Calculated properties

Compound	Case	Functional	Remark	Result
SiO₂(101) (α-cristobalite, single SiOH: 4.9 nm⁻²)	C atom (in a molecule with no bond to the surface; bonded to 2 H, N and C; one of 4 alike) of intact adsorbed SiH2(NEt2)2, surface coverage 0.61 nm⁻²	r²SCAN ΔSCF on r²SCAN+rVV10 geometries	its lab check passed, but had no case like this	core-level C 1s binding energy (from the vacuum level of the adsorbate-free surface, calibrated to one measured line) 291.60 eV
clean (0001) surface of ruthenium	C atom (in C12H10Mo; bonded to H, 2 C and Mo; one of 7 alike) of reacted Mo(C6H6)2 (split into C12H10Mo (on Ru) and 2 × H (on Ru)), surface coverage 0.99 nm⁻²	r²SCAN ΔSCF on r²SCAN+rVV10 geometries	its lab check passed, but had no case like this; other products may be lower	core-level C 1s binding energy (from the Fermi level, calibrated to one measured line) 284.68 eV